Computed values

| formula | system | functional | remark | work function φ [eV] |
|---|---|---|---|---|
| AlGaO3 | Zn_Ga in a sheet, substituted fraction x = 1/7 | DFT (PBEsol) | doubtful | 8.4 |